DFT results

free pair of neutral calcium and strontium atoms, lowest-energy electronic state found; scalar-relativistic r²SCAN; HOMO eigenvalue at an interatomic distance of 3.25 Å -2.78 eV; HOMO eigenvalue at an interatomic distance of 3.5 Å -2.56 eV; HOMO eigenvalue at an interatomic distance of 3.75 Å -3.07 eV; HOMO eigenvalue at an interatomic distance of 4 Å -3.13 eV
free pair of neutral carbon and calcium atoms, lowest-energy electronic state found; scalar-relativistic r²SCAN; HOMO eigenvalue at an interatomic distance of 0.1 Å -3.53 eV; HOMO eigenvalue at an interatomic distance of 0.125 Å -2.56 eV; HOMO eigenvalue at an interatomic distance of 0.15 Å -3.39 eV; HOMO eigenvalue at an interatomic distance of 0.2 Å -4.08 eV; HOMO eigenvalue at an interatomic distance of 0.25 Å -4.12 eV; HOMO eigenvalue at an interatomic distance of 0.3 Å -4.12 eV
an isolated pair of neutral Cl and Hf atoms, lowest electronic state found; scalar-relativistic r²SCAN; HOMO eigenvalue at an interatomic distance of 1.3 Å -3.72 eV; HOMO eigenvalue at an interatomic distance of 1.4 Å -3.33 eV; HOMO eigenvalue at an interatomic distance of 1.5 Å -3.18 eV; HOMO eigenvalue at an interatomic distance of 1.6 Å -3.19 eV; HOMO eigenvalue at an interatomic distance of 1.8 Å -3.44 eV; HOMO eigenvalue at an interatomic distance of 2 Å -3.82 eV
an isolated pair of neutral Br atoms, lowest electronic state found; scalar-relativistic r²SCAN; HOMO eigenvalue at an interatomic distance of 2.2 Å -6.97 eV
free pair of neutral sodium and cesium atoms, lowest-energy electronic state found; scalar-relativistic r²SCAN (remark: the basis may hold a barely bound electron too tightly); HOMO eigenvalue at an interatomic distance of 0.35 Å -0.87 eV
free pair of neutral hydrogen and xenon atoms, lowest-energy electronic state found; scalar-relativistic r²SCAN; HOMO eigenvalue at an interatomic distance of 1.2 Å -1.95 eV; HOMO eigenvalue at an interatomic distance of 1.3 Å -2.16 eV; HOMO eigenvalue at an interatomic distance of 1.4 Å -2.46 eV; HOMO eigenvalue at an interatomic distance of 1.5 Å -2.85 eV; HOMO eigenvalue at an interatomic distance of 1.6 Å -3.29 eV; HOMO eigenvalue at an interatomic distance of 1.8 Å -4.22 eV
free pair of neutral bromine and molybdenum atoms, lowest-energy electronic state found; scalar-relativistic r²SCAN; HOMO eigenvalue at an interatomic distance of 0.3 Å -3.57 eV; HOMO eigenvalue at an interatomic distance of 0.35 Å -4.26 eV; HOMO eigenvalue at an interatomic distance of 0.4 Å -4.67 eV; HOMO eigenvalue at an interatomic distance of 0.45 Å -5.34 eV; HOMO eigenvalue at an interatomic distance of 0.5 Å -4.93 eV; HOMO eigenvalue at an interatomic distance of 0.6 Å -3.70 eV
free pair of neutral tellurium and iridium atoms, lowest-energy electronic state found; scalar-relativistic r²SCAN; HOMO eigenvalue at an interatomic distance of 0.9 Å -4.86 eV; HOMO eigenvalue at an interatomic distance of 1 Å -5.19 eV; HOMO eigenvalue at an interatomic distance of 1.1 Å -4.98 eV; HOMO eigenvalue at an interatomic distance of 1.2 Å -4.63 eV; HOMO eigenvalue at an interatomic distance of 1.3 Å -5.11 eV; HOMO eigenvalue at an interatomic distance of 1.4 Å -4.57 eV
free pair of neutral chromium and mercury atoms, lowest-energy electronic state found; scalar-relativistic r²SCAN; HOMO eigenvalue at an interatomic distance of 1.3 Å -4.31 eV; HOMO eigenvalue at an interatomic distance of 1.4 Å -3.83 eV; HOMO eigenvalue at an interatomic distance of 1.5 Å -3.47 eV; HOMO eigenvalue at an interatomic distance of 1.6 Å -3.20 eV; HOMO eigenvalue at an interatomic distance of 1.8 Å -3.57 eV; HOMO eigenvalue at an interatomic distance of 2 Å -3.80 eV
free pair of neutral rhodium and cadmium atoms, lowest-energy electronic state found; scalar-relativistic r²SCAN; HOMO eigenvalue at an interatomic distance of 1.4 Å -4.19 eV; HOMO eigenvalue at an interatomic distance of 1.5 Å -4.20 eV; HOMO eigenvalue at an interatomic distance of 1.6 Å -4.44 eV; HOMO eigenvalue at an interatomic distance of 1.8 Å -3.90 eV; HOMO eigenvalue at an interatomic distance of 2 Å -3.89 eV; HOMO eigenvalue at an interatomic distance of 2.2 Å -3.89 eV
free pair of neutral nitrogen and silver atoms, lowest-energy electronic state found; scalar-relativistic r²SCAN; HOMO eigenvalue at an interatomic distance of 1 Å -5.37 eV; HOMO eigenvalue at an interatomic distance of 1.1 Å -5.41 eV; HOMO eigenvalue at an interatomic distance of 1.2 Å -5.50 eV; HOMO eigenvalue at an interatomic distance of 1.3 Å -5.59 eV; HOMO eigenvalue at an interatomic distance of 1.4 Å -5.64 eV; HOMO eigenvalue at an interatomic distance of 1.5 Å -5.64 eV
free pair of neutral phosphorus and cobalt atoms, lowest-energy electronic state found; scalar-relativistic r²SCAN; HOMO eigenvalue at an interatomic distance of 1.8 Å -5.12 eV; HOMO eigenvalue at an interatomic distance of 2 Å -5.19 eV
free pair of neutral iodine and bismuth atoms, lowest-energy electronic state found; scalar-relativistic r²SCAN; HOMO eigenvalue at an interatomic distance of 0.4 Å -5.23 eV; HOMO eigenvalue at an interatomic distance of 0.45 Å -5.05 eV; HOMO eigenvalue at an interatomic distance of 0.5 Å -4.93 eV; HOMO eigenvalue at an interatomic distance of 0.6 Å -4.92 eV; HOMO eigenvalue at an interatomic distance of 0.7 Å -2.49 eV; HOMO eigenvalue at an interatomic distance of 0.8 Å -3.35 eV
free pair of neutral titanium and germanium atoms, lowest-energy electronic state found; scalar-relativistic r²SCAN; HOMO eigenvalue at an interatomic distance of 2 Å -4.04 eV; HOMO eigenvalue at an interatomic distance of 2.2 Å -4.11 eV
free pair of neutral aluminum and thallium atoms, lowest-energy electronic state found; scalar-relativistic r²SCAN; HOMO eigenvalue at an interatomic distance of 1.2 Å -5.64 eV; HOMO eigenvalue at an interatomic distance of 1.3 Å -5.67 eV; HOMO eigenvalue at an interatomic distance of 1.4 Å -5.50 eV; HOMO eigenvalue at an interatomic distance of 1.5 Å -5.36 eV; HOMO eigenvalue at an interatomic distance of 1.6 Å -5.23 eV; HOMO eigenvalue at an interatomic distance of 1.8 Å -4.97 eV
free pair of neutral hydrogen and iridium atoms, lowest-energy electronic state found; scalar-relativistic r²SCAN; HOMO eigenvalue at an interatomic distance of 0.07 Å -5.81 eV; HOMO eigenvalue at an interatomic distance of 0.1 Å -5.86 eV; HOMO eigenvalue at an interatomic distance of 0.125 Å -5.87 eV; HOMO eigenvalue at an interatomic distance of 0.15 Å -5.86 eV; HOMO eigenvalue at an interatomic distance of 0.2 Å -5.85 eV; HOMO eigenvalue at an interatomic distance of 0.25 Å -5.85 eV